{"compound": "Ag2In3Mg3Rh", "space_group": "P-62m", "method": "r2SCAN", "average Bader volume per Mg atom [Å3]": 6.7, "average Bader volume per Rh atom [Å3]": 23.7, "average Bader volume per Ag atom [Å3]": 28.7, "average Bader volume per In atom [Å3]": 24.5}